First-principles data

## Rh2TeSeBr2 [Cm]
r2SCAN+rVV10 results
mh at 12° to [100]: 0.80 m₀
b-axis hole effective mass: 2.1 m₀
effective mass of holes at 12° to the ab-plane normal: 2.5 m₀

## Pd12ZnBi3 [P4/mmm]
DFT-r2SCAN results
real relative permittivity (n² − k²) at 633 nm: -2.7
ε2 at 633 nm: 39

## (ClO2)RuF6 [P2/c]
r2SCAN+rVV10 results
C11: 58.8 GPa
C12: 10.2 GPa
C13: 6.5 GPa
C22: 38.8 GPa
C23: 12.3 GPa
C33: 25.1 GPa

## Ba3Pt2Zn2As4 [P-3m1]
r2SCAN+rVV10 results
minimum Pt–As interatomic distance: 2.48 Å
minimum Zn–As interatomic distance: 2.57 Å
minimum Ba–As interatomic distance: 3.28 Å
minimum Ba–Pt interatomic distance: 3.44 Å

## La4SI5 [C2/m]
r2SCAN+rVV10 results
mean atomic volume: 36.0 Å^3/atom

## VNi6Rh2 [C2/m]
DFT-r2SCAN results
number of 3d electrons per vanadium atom in filled states: 3.8
occupied V 3d band centre relative to EF: -2.68 eV
number of 3d electrons per nickel atom in filled states: 8.8
occupied Ni 3d band centre relative to EF: -2.19 eV
number of 4d electrons per rhodium atom in filled states: 8.3
occupied Rh 4d band centre relative to EF: -3.26 eV

## Mo2AsS2 [P21/m]
DFT-r2SCAN results
real relative permittivity (n² − k²) at 633 nm: 13
ε2 at 633 nm: 10

## MgSb [Pbca]
DFT-HSE06 results
calculated smallest direct band-gap energy Eg,dir: 0.96 eV
calculated band gap with SOC: 0.65 eV
calculated min. direct gap (incl. SOC): 0.90 eV